Calculated properties

Zn4P6N12O [I-43m]; DFT (LDA); formation energy from the elements: -1.03 eV per atom
tetragonal CrPt₂Ni [I-4m2, No. 119]; SevenNet-l3i5 (machine-learned potential); formation energy from the elements: -0.20 eV per atom